Computed values

MgCd2ZnTe4 [#6], Al_Zn, 1 of 4 replaced
functional: B3LYP
calculated gap between filled and empty levels: 0.000 eV

Cs2Rb2OBr2 [#139], Vac_Br^{0}, periodic cell with 35 atoms
functional: r²SCAN50
calculated gap between filled and empty levels: 2.146 eV
net spin moment of the cell: 1 μB
largest spin moment on one atom: 0.013 μB

Hf3Ge3N8 [#5], Al_Ge (site 1 of 2), 1 of 6 replaced
functional: DD-RSH-CAM
calculated gap between filled and empty levels: 0.000 eV
net spin moment of the cell: 1 μB
largest spin moment on one atom: 0.265 μB

LiTiNO [Pmmn], neutral Li-on-Ti antisite, 32-atom cell
functional: DD-r²SCANH
calculated gap between filled and empty levels: 0.000 eV

KCd4P3 [R-3m], Zn substituting for Cd (3-fold site), 1 in 16
functional: DFT-PBEsol
calculated gap between filled and empty levels: 0.019 eV

CdHg5STe5 [Cm], neutral Te vacancy (site 3 of 5), 36-atom cell
functional: DFT-PBEsol
calculated gap between filled and empty levels: 0.058 eV

Mg2ZrTiO6 [#99], vanadium dopant on a Ti site, 1 of 4 replaced
functional: DD-RSH-CAM
calculated gap between filled and empty levels: 7.365 eV
net spin moment of the cell: 1 μB
largest spin moment on one atom: 0.837 μB

In5NP4 [Cm]
functional: DFT-HSE06
calculated gap between filled and empty levels: 0.080 eV

cinnabar-type CdTe [P3121], Ni substituting for Cd, 1 in 12
functional: optB88-vdW
remark: doubtful: the moment doesn't fit the electron count, so bands are partly filled on this k-mesh
calculated gap between filled and empty levels: 0.000 eV

CuAlSnSe4 [#74], Vac_Se^{0} (next to 2 Al, 1 Cu and 1 Sn), periodic cell with 28 atoms
functional: DFT-r2SCAN
calculated gap between filled and empty levels: 0.000 eV

SrH4N2 [#70], Lu_Sr, 1 of 4 replaced
functional: DD-RSH-CAM
calculated gap between filled and empty levels: 0.000 eV

SnS2 [#227], Au_Sn, dopant: Au, 25%
functional: r²SCAN-L
calculated gap between filled and empty levels: 0.000 eV

CaSn4Se5 [#71], Bi_Sn (site 2 of 2), 1 of 12 replaced
functional: DFT-PBEsol
calculated gap between filled and empty levels: 0.000 eV

In7P4Sb3 [P1], neutral Sb vacancy (site 1 of 3), 28-atom cell
functional: DFT-HSE06
calculated gap between filled and empty levels: 0.000 eV

Ga6P2As3Sb [#25], Mg_Ga (site 1 of 4), 1 of 12 replaced
functional: AM05
calculated gap between filled and empty levels: 0.000 eV

InGa5AlSb7 [#8], Vac_Ga^{0} (site 3 of 5), periodic cell with 42 atoms
functional: DFT-r2SCAN
calculated gap between filled and empty levels: 0.000 eV

Sr3Cu2Zn2Sb4 [P-3m1]
functional: HSE03
calculated gap between filled and empty levels: 0.000 eV

In4GaN5 [R3m], neutral N vacancy (site 1 of 5), 30-atom cell
functional: DFT-HSE06
calculated gap between filled and empty levels: 0.000 eV

MoGe5N8 [#6], intermediate defect pair
functional: HISS
calculated gap between filled and empty levels: 1.089 eV
net spin moment of the cell: 2 μB
largest spin moment on one atom: 1.824 μB

RbCrSnSe4 [#6], Vac_Se^{0} (site 2 of 4), periodic cell with 28 atoms
functional: DFT-PBEsol
calculated gap between filled and empty levels: 0.000 eV

In4Ga3As7 [#1]
functional: PBEsol+D3(BJ)
calculated gap between filled and empty levels: 0.000 eV

Cd6STe5 [#156], Ag_Cd (site 4 of 6), 1 of 18 replaced
functional: DD-r²SCANH
calculated gap between filled and empty levels: 0.000 eV

Hf3TiO8 [#6], P_O (site 4 of 8), 1 of 32 replaced
functional: GW (G₀W₀@r²SCAN)
calculated gap between filled and empty levels: 1.295 eV

YSc5AlN7 [#8], P_N (site 2 of 7), 1 of 14 replaced
functional: DFT (LDA)
calculated gap between filled and empty levels: 0.117 eV